DFT results

formula & space group & theory & result \\
\hline
Y$_2$ScAu$_2$ & P4/mbm, #127 & r2SCAN & 4d-projected local density of states at the Fermi level per eV per yttrium atom 1.17; 3d-projected local density of states at the Fermi level per eV per scandium atom 1.48; 5d-projected local density of states at the Fermi level per eV per gold atom 0.064 \\
Zn2GaAl8 & C2/m & r2SCAN & 3d-projected local density of states at the Fermi level per eV per zinc atom 0.017; 4s-projected local density of states at the Fermi level per eV per gallium atom 0.11; 4p-projected local density of states at the Fermi level per eV per gallium atom 0.26; 3p-projected local density of states at the Fermi level per eV per aluminum atom 0.26 \\
Zr3Mn2Al & P4/mmm & r2SCAN & 4d-projected local density of states at the Fermi level per eV per zirconium atom 0.87; 3d-projected local density of states at the Fermi level per eV per manganese atom 0.31; 3p-projected local density of states at the Fermi level per eV per aluminum atom 0.14 \\
YMgAu2 & Fm-3m & r2SCAN & 4d-projected local density of states at the Fermi level per eV per yttrium atom 0.93; 5d-projected local density of states at the Fermi level per eV per gold atom 0.071 \\
ZrTiBi4 & I422 & r2SCAN+rVV10 & 4d-projected local density of states at the Fermi level per eV per zirconium atom 0.34; 3d-projected local density of states at the Fermi level per eV per titanium atom 0.65; 6s-projected local density of states at the Fermi level per eV per bismuth atom 0.017; 6p-projected local density of states at the Fermi level per eV per bismuth atom 0.19 \\
Ti$_3$Ni$_3$PdAs$_4$ & Pm, #6 & r2SCAN & 3d-projected local density of states at the Fermi level per eV per titanium atom 0.44; 3d-projected local density of states at the Fermi level per eV per nickel atom 0.19; 4d-projected local density of states at the Fermi level per eV per palladium atom 0.070; 4s-projected local density of states at the Fermi level per eV per arsenic atom 0.005; 4p-projected local density of states at the Fermi level per eV per arsenic atom 0.066 \\
MnGaSn$_2$S$_5$ & Cmc2$_1$, #36 & r2SCAN+rVV10 & 3d-projected local density of states at the Fermi level per eV per manganese atom 0.11; 4s-projected local density of states at the Fermi level per eV per gallium atom 0.002; 4p-projected local density of states at the Fermi level per eV per gallium atom 0.004; 5s-projected local density of states at the Fermi level per eV per tin atom 0.034; 5p-projected local density of states at the Fermi level per eV per tin atom 0.019; 3p-projected local density of states at the Fermi level per eV per sulfur atom 0.056 \\
Fe2Ge & P-62m & r2SCAN & 3d-projected local density of states at the Fermi level per eV per iron atom 0.50; 4s-projected local density of states at the Fermi level per eV per germanium atom 0.021; 4p-projected local density of states at the Fermi level per eV per germanium atom 0.12 \\